DFT results

SevenNet-0 (machine-learned potential) gives orthorhombic Ca2ThTe3S (space group Amm2) a transverse speed of sound in a polycrystal of 1.741 km/s and an elastic Debye temperature of 175.7 K.
PET-OMAD-S (machine-learned potential) predicts that rhombohedral Al5NAs4 (space group R3m) has an elastic constant C11 of 85.69 GPa, an elastic constant C12 of 95.29 GPa, an elastic constant C13 of 45.38 GPa, an elastic constant C33 of 168.9 GPa and an elastic constant C44 of 30.15 GPa.